At the r²SCAN level, V4ZnC2S (No. 187) shows an electrons per atom (filled shells, V 3d) of 4.0, a band centre from the Fermi level (filled shells, V 3d) of -2.88 eV, an electrons per atom (filled shells, Zn 3d) of 10, a band centre from the Fermi level (filled shells, Zn 3d) of -7.01 eV, an electrons per atom (filled shells, C 2p) of 3.3 and a band centre from the Fermi level (filled shells, C 2p) of -4.70 eV. At the r²SCAN level, La2GaGe2 (No. 12) shows an electrons per atom (filled shells, Ga 4p) of 2.0, a band centre from the Fermi level (filled shells, Ga 4p) of -3.14 eV, an electrons per atom (filled shells, Ge 4s) of 1.3, a band centre from the Fermi level (filled shells, Ge 4s) of -8.50 eV, an electrons per atom (filled shells, Ge 4p) of 2.8 and a band centre from the Fermi level (filled shells, Ge 4p) of -2.45 eV. At the r²SCAN level, Li5Zr3S8 (No. 166) shows an electrons per atom (filled shells, Zr 4d) of 2.7, an electrons per atom (filled shells, S 3p) of 4.9 and a band centre from the Fermi level (filled shells, S 3p) of -3.88 eV. At the r²SCAN level, HfMnGa2 (No. 123) shows an electrons per atom (filled shells, Hf 5d) of 3.4, a band centre from the Fermi level (filled shells, Hf 5d) of -2.43 eV, an electrons per atom (filled shells, Mn 3d) of 5.6, a band centre from the Fermi level (filled shells, Mn 3d) of -2.83 eV, an electrons per atom (filled shells, Ga 4s) of 1.1 and a band centre from the Fermi level (filled shells, Ga 4s) of -6.99 eV. According to r2SCAN+rVV10, Ag3InAl2Se6 (No. 82) has an electrons per atom (filled shells, Ag 4d) of 9.9, a band centre from the valence band top (filled shells, Ag 4d) of -3.03 eV, an electrons per atom (filled shells, In 5s) of 1.0, a band centre from the valence band top (filled shells, In 5s) of -6.24 eV, an electrons per atom (filled shells, In 5p) of 1.6 and an electrons per atom (filled shells, Al 3p) of 1.6. According to r²SCAN, Gd2Co3Si5 (Ibam) has an electrons per atom (filled shells, Si 3p) of 2.8 and a band centre from the Fermi level (filled shells, Si 3p) of -3.80 eV. At the r²SCAN level, Au5Zn3 (P4/mmm) shows an electrons per atom (filled shells, Au 5d) of 9.8, a band centre from the Fermi level (filled shells, Au 5d) of -4.86 eV, an electrons per atom (filled shells, Zn 3d) of 10 and a band centre from the Fermi level (filled shells, Zn 3d) of -7.87 eV. According to r2SCAN+rVV10, Cs2AgTaSe4 (No. 70) has an electrons per atom (filled shells, Cs 5p) of 6.0, a band centre from the valence band top (filled shells, Cs 5p) of -7.96 eV, an electrons per atom (filled shells, Ag 4d) of 9.8, a band centre from the valence band top (filled shells, Ag 4d) of -3.51 eV, an electrons per atom (filled shells, Ta 5d) of 3.8 and an electrons per atom (filled shells, Se 4p) of 4.7. At the r²SCAN level, Ta2Ir2SnGe (No. 6) shows an electrons per atom (filled shells, Sn 5p) of 3.0, a band centre from the valence band top (filled shells, Sn 5p) of -3.11 eV, an electrons per atom (filled shells, Ge 4s) of 1.4, a band centre from the valence band top (filled shells, Ge 4s) of -8.88 eV, an electrons per atom (filled shells, Ge 4p) of 3.0 and a band centre from the valence band top (filled shells, Ge 4p) of -3.16 eV. At the r²SCAN level, Ti2V4C3S3 (No. 15) shows an electrons per atom (filled shells, Ti 3d) of 2.9, a band centre from the Fermi level (filled shells, Ti 3d) of -3.60 eV, an electrons per atom (filled shells, V 3d) of 3.9, a band centre from the Fermi level (filled shells, V 3d) of -2.98 eV, an electrons per atom (filled shells, C 2p) of 3.4 and a band centre from the Fermi level (filled shells, C 2p) of -4.27 eV. At the r²SCAN level, CeCrPO (P4/nmm) shows an electrons per atom (filled shells, P 3p) of 3.9, a band centre from the Fermi level (filled shells, P 3p) of -3.46 eV, an electrons per atom (filled shells, O 2p) of 4.6 and a band centre from the Fermi level (filled shells, O 2p) of -4.76 eV. At the r²SCAN level, YPd2Ga3 (No. 63) shows an electrons per atom (filled shells, Y 4d) of 1.9, a band centre from the Fermi level (filled shells, Y 4d) of -2.49 eV, an electrons per atom (filled shells, Pd 4d) of 9.2, a band centre from the Fermi level (filled shells, Pd 4d) of -3.74 eV, an electrons per atom (filled shells, Ga 4s) of 1.1 and a band centre from the Fermi level (filled shells, Ga 4s) of -6.99 eV. According to r²SCAN, Rb3CeAc3O8 (No. 166) has an electrons per atom (filled shells, Ac 6d) of 1.1, a band centre from the valence band top (filled shells, Ac 6d) of -1.49 eV, an electrons per atom (filled shells, Ac 5f) of 0.5, a band centre from the valence band top (filled shells, Ac 5f) of -0.97 eV, an electrons per atom (filled shells, O 2p) of 4.9 and a band centre from the valence band top (filled shells, O 2p) of -1.05 eV. According to r2SCAN+rVV10, Sr6Au2NS (P21/c) has an electrons per atom (filled shells, Au 5d) of 9.9, a band centre from the Fermi level (filled shells, Au 5d) of -4.51 eV, an electrons per atom (filled shells, N 2p) of 4.9, a band centre from the Fermi level (filled shells, N 2p) of -1.90 eV, an electrons per atom (filled shells, S 3p) of 5.4 and a band centre from the Fermi level (filled shells, S 3p) of -3.68 eV. According to r²SCAN, La2Rh2Ga3 (No. 12) has an electrons per atom (filled shells, Ga 4s) of 1.1, a band centre from the Fermi level (filled shells, Ga 4s) of -6.68 eV, an electrons per atom (filled shells, Ga 4p) of 2.0 and a band centre from the Fermi level (filled shells, Ga 4p) of -2.84 eV. At the r2SCAN+rVV10 level, C13H11ClN2O7 (P-1) shows an electrons per atom (filled shells, C 2p) of 2.7, a band centre from the valence band top (filled shells, C 2p) of -4.47 eV, an electrons per atom (filled shells, H 1s) of 0.7, a band centre from the valence band top (filled shells, H 1s) of -5.27 eV, an electrons per atom (filled shells, O 2p) of 4.6 and a band centre from the valence band top (filled shells, O 2p) of -2.67 eV.